Calculated properties

When reacted F2 (split into 2 × F (on Si)) on clean NiSi(010) (Pnma setting, b the shortest axis) (surface concentration Γ = 0.89 nm⁻²) is calculated with r2SCAN on r2SCAN+rVV10 geometries (remark: the thin slab distorts; the surface is metastable, as it has a lower form; other products may be lower), the electron work function (EWF) with adsorbate is 5.12 eV.

When a C atom (bonded to 2 H, C and Al; C-C 1.54 Å, C-Al 1.98 Å) of intact adsorbed AlEt3 on hydroxylated monoclinic HfO2 (-111) facet with 2.3 terminal OH and 2.3 μ-OH groups per nm² (surface concentration Γ = 0.76 nm⁻²) is calculated with HSE06 ΔSCF on r2SCAN+rVV10 geometries (remark: not checked against measurements; a bond of the surface opens), the C 1s BE shift from C bound to 2 H, C and Al in gas-phase TEAl is -1.35 eV.

We ran ωB97X-D3(BJ) on gaseous SiMeI3⁻ (doublet, anion of: triiodo(methyl)silane) and found that its internuclear separation R(Si–C) is 1.887 Å, its shortest central atom–ligand distance d(Si–I) is 2.515 Å, its longest Si(center)–I(ligand) distance is 2.654 Å, its minimum C-Si-I angle is 97 degrees, its maximum C-Si-I angle is 101 degrees and its smallest iodine–silicon–iodine angle is 106 degrees.

We ran HSE06 (partly with r2SCAN force constants) + T-matrix and Boltzmann transport on a Sb atom occupying a Si lattice site (Sb(Si)) in 4H-carborundum (#186) (polytype 4H, site Si_h, q = +1, N_def = 1E20 cm^-3, T = 300 K, BTE-RTA, carrier scattering excluded) (remark: the same calculation in r2SCAN missed its lab check on dopants that give free carriers; the defect's scattering is probably a little low; from a small supercell, whose images affect the defect strongly) and found that its phonon frequency at 50% cumulative lattice thermal conductivity is 2.6 THz and its phonon mean free path (MFP) at which cumulative κ reaches 50% of the total is 1200 nm.

When Mo(CO)5* on the Mo/N-terminated β-Mo2N(001) surface is calculated with rev-vdW-DF2, the shortest Mo-N distance (adsorbate Mo, surface N) is 2.15 Å, the shortest bond between an Mo atom of the adsorbate and an Mo atom of the surface is 2.79 Å, the shortest C-Mo distance (adsorbate C, surface Mo) is 2.11 Å, the shortest O-Mo distance (adsorbate O, surface Mo) is 2.18 Å, the maximum Mo-C bond length within the adsorbate is 2.41 Å and the maximum C-O bond length within the adsorbate is 1.33 Å.

We ran HSE06-D3(BJ)//r2SCAN+rVV10 on the reaction O-H* + HfI4 → O-HfI3* + HI on amorphous SiO2 with 4.1 OH/nm² (in-plane cell area 1.45 nm²) (remark: r2SCAN+rVV10 missed its lab check on barriers; one patch of a glass that a learned potential made; the slab has a lower form) and found that its saddle-point energy relative to the isolated reactants is -0.94 eV.

When an O atom (bonded to 3 Ga; 3.94 Å from the defect) at interstitial H (charge -1; as a hydroxyl; nearest metals Ga at 2.4 Å, Ga at 2.7 Å, Ga at 3.6 Å, Ga at 3.7 Å and Ga at 3.7 Å) in glassy Ga2O3 is calculated with HSE06 on r2SCAN geometries (remark: such values missed their lab check; a learned potential made the glass; metals trap two of the electrons, and in HSE06 such forms are almost never as stable as charge +1), the ¹⁷O quadrupole coupling constant (C_Q) is 5.88 MHz.

When a-HfO2/a-InGaZn4O7 interface with a nearby oxygen vacancy (a-HfO2 side, 1.0 Å from interface 1, local coordination 2 Hf + 1 Zn) is calculated with TASK (remark: one site in one model; one charge is only metastable; the defect moves or rebonds away from this site; not converged with the cell's size; a lower structure may be missing; the same calculation in HSE06 missed its lab check), the thermodynamic charge-state transition energy (+2/0) measured from the valence band top of amorphous InGaZn4O7 is 3.23 eV.

We ran r2SCAN-D4//ωB97X-D3(BJ) on the product complex of the gas-phase abstraction RuOF4 + SiCl3 → RuOF3 + SiCl3F (doublet) (remark: not checked against measurements) and found that its enthalpy at 298 K with respect to the infinitely separated reactants is -333.4 kJ mol⁻¹.

When the surface reaction BF2_ads → BF_ads + F_ads on single-crystal Mo(321) is calculated with rev-vdW-DF2 (remark: not checked against measurements), the reaction energy with each species adsorbed separately is -1.16 eV.

When the surface reaction OCHC(O)O_ads → CHC(O)O_ads + O_ads on single-crystal Cu(111) is calculated with rev-vdW-DF2 (remark: not checked against measurements), the reaction energy with each species adsorbed separately is 0.97 eV.

We ran r²SCAN on Ni at the (10-12)[1-210] symmetric tilt grain boundary of hcp Ru (one segregated atom for every 0.69 nm² of boundary) (remark: not checked against measurements) and found that its free-surface segregation energy, ΔE_seg^FS, relative to substitutional solute in bulk Ru, with the solute where cleavage leaves it (negative = segregation favored) is -0.43 eV.

We ran GGA-PBEsol on zinc blende AlN with Sc on 25% of the cation sites (stress-free, one quasi-random Al36Sc12N48 cell) (remark: not checked against measurements) and found that its total energy difference with respect to the wurtzite phase is 103.2 meV per formula unit.

We ran HSE06 on r2SCAN geometries on an O atom (bonded to 2 In and 2 Ga at 1.92 to 2.44 Å) in amorphous phase of In-Ga-Zn-O with 2:1:2 cation stoichiometry (defect-free, melt-quenched sample 1) (remark: such values missed their lab check; a learned potential made the glass) and found that its ¹⁷O quadrupole coupling constant (C_Q) is 2.69 MHz.

When an As atom occupying a Ge lattice site (As(Ge)) in cristobalite-like germanium(IV) selenide (#122) is calculated with G0W0 from r2SCAN + r2SCAN+rVV10 relaxation energies (remark: a charge may not be stable; not converged with the cell's size; not checked against measurements), the (+1/0) defect level above the top of the valence band is 1.24 eV and the acceptor ionization energy (0/-1) is 1.33 eV.

When Ta at an interstitial site (Ta(i)) in trigonal LN is calculated with HSE (remark: the guest may have taken a host atom's site; this charge state isn't settled), the d_min(Ta–O), q = +5 is 1.92 Å and the d_min(Ta–O), q = +4 is 1.92 Å.